Computed values

compound & space group & functional & density of states N(E) averaged over approximately E$_{F}$ ± 0.2 eV [states/eV per atom] \\
\hline
Ca$_{4}$CuZn & No. 123 & LDA & 0.920 \\